First-principles data

| Formula | Symmetry | System | Theory | Remark | Result |
|---|---|---|---|---|---|
| vitreous GeS2 | - | one Ne atom, at one cell's lowest site, centred 3.22 Å from the nearest atom of the undisturbed glass, closest contact Ne to S 3.23 Å | PBE0-D3(BJ) on r2SCAN+rVV10 geometries | not checked against measurements; a learned potential made the glass; a lower site may be missing | solution energy E_sol (gas-phase reference, negative = bound) -0.07 eV |
| gas-phase formation of ZrH2F2 and AlH2F from ZrHF3 and AlH3 via ligand exchange | - | - | PW6B95-D3(BJ)//ωB97X-D3(BJ) | not checked against measurements | enthalpy change of the reaction at 298 K 44.3 kJ mol⁻¹ |
| platinum dialuminide | Fm-3m | Os diffusing by the vacancy mechanism, on Al's site, paired with a vacancy of Al, rich limits set by the pure elements or spontaneous vacancies, ignoring other compounds | PBEsol on r2SCAN geometries | the same calculation in r2SCAN missed its lab check; diffusion in real samples may be far faster | activation energy of diffusion with equilibrium vacancies, Pt-rich 2.67 eV; activation energy of diffusion with equilibrium vacancies, Al-rich 3.96 eV |
| hydrogen loss from adsorbed C2H6 (C2H6* → C2H5* + H*) on the Mo/Si-terminated (110) slab of tetragonal MoSi2 | - | - | r2SCAN+rVV10//rev-vdW-DF2 | not checked against measurements | reaction energy E_rxn, non-interacting separate adsorbates 0.53 eV |